DFT results

According to r²SCAN, the Mössbauer signal from 119Sn nuclei in Ti8Sn4ON3 (space group P-3m1) has a mean isomer shift against CaSnO3 or SnO2 of 2.01 mm/s. At the r²SCAN level, PbSe2O5 (space group P21/c) shows a field gradient Vzz (Pb) of -10.1 ×10²¹ V/m² and a field gradient's asymmetry (Pb) of 0.45. According to r²SCAN, Y2CuZn16 (space group R3m) has a field gradient Vzz (Cu) of -1.64 ×10²¹ V/m², a field gradient's asymmetry (Cu) of 0.00, a quadrupole coupling size (Cu) of 8.73 MHz and a highest NQR line (Cu) of 4.36 MHz. At the r²SCAN level, La2CePuN4 (space group P2/m) shows a magnetic moment of 0.0 μB/atom. At the r²SCAN level, YMgAu2Ga2 (space group P-3m1) shows a unscreened plasma energy of free electrons of 5.79 eV, a least unscreened plasma energy over polarisations of 5.15 eV, a lowest plasmon of 13.66 eV, a plasmonic quality −ε1/ε2 at 633 nm of 0.45, a sunlight absorbed by an opaque piece of 38 % and a daylight through a 10 nm film of 41 %. According to r²SCAN, YbPb (space group P4/mmm) has an electrons per atom (filled shells, Pb 6p) of 2.6 and a band centre from the Fermi level (filled shells, Pb 6p) of -2.19 eV. At the r²SCAN level, Ni(O2)Cl (space group P-1) shows a mean spins with what they induce (Ni) of 1 μB. According to r²SCAN, Ba8Ag2Au3 (space group Cmmm) has an electrons per atom (filled shells, Ba 5p) of 6.0, a band centre from the Fermi level (filled shells, Ba 5p) of -14.61 eV, an electrons per atom (filled shells, Ag 4d) of 9.9, a band centre from the Fermi level (filled shells, Ag 4d) of -5.06 eV, an electrons per atom (filled shells, Au 5d) of 9.8 and a band centre from the Fermi level (filled shells, Au 5d) of -4.65 eV. According to r²SCAN+rVV10, BaErCuSe3 (space group Cmcm) has an electron effective mass of 0.55 m_e. According to r²SCAN, Hf10AuSn7 (space group P-31m) has a states at the Fermi level per eV per atom of its element (Hf 5d) of 0.80, a states at the Fermi level per eV per atom of its element (Au 5d) of 0.10, a states at the Fermi level per eV per atom of its element (Sn 5s) of 0.012 and a states at the Fermi level per eV per atom of its element (Sn 5p) of 0.12. According to r²SCAN, Sc2TiPd5 (space group Pbam) has an absorption of a small sphere in water (400 to 700 nm) of 15 μm²/μm³ and an absorption of a small sphere in water (700 to 1350 nm) of 6.8 μm²/μm³. At the r²SCAN level, PdAg2Zn5 (space group I4/mmm) shows an absorption of a small sphere in water (400 to 700 nm) of 21 μm²/μm³ and an absorption of a small sphere in water (700 to 1350 nm) of 2.0 μm²/μm³.